TASK run on near-interfacial nitrogen vacancy in the Al2O3/Al0.25Ga0.75N(0001) system, 1.5 Å into Al0.25Ga0.75N from interface 1, Ga face (0001) of Al0.25Ga0.75N against Al2O3, site bonded to 1 Al + 3 Ga (remark: one site in one model; one charge is only metastable; the defect moves or rebonds away from this site; the same calculation in HSE06 missed its lab check) finished: transition level above valence band of Al0.25Ga0.75N (+1/0) = 3.84 eV
HSE06 hybrid DFT run on interstitial H near the Si3N4/Al0.25Ga0.75N interfaces on both polar faces, 1.2 Å into the Al0.25Ga0.75N from interface 1, the metal face, (0001), of Al0.25Ga0.75N against Si3N4, bonded to 1 N at charge +1, bonded to 2 Al + 1 Ga at charge -1 (remark: one site in one model; its depth differs with its charge; this method missed its lab check) finished: transition level above valence band of Al0.25Ga0.75N (+1/-1) = 3.03 eV, transition level below conduction band of Al0.25Ga0.75N (+1/-1) = 0.69 eV, transition level above valence band of amorphous Si3N4 (+1/-1) = 2.28 eV, transition level below conduction band of amorphous Si3N4 (+1/-1) = 2.16 eV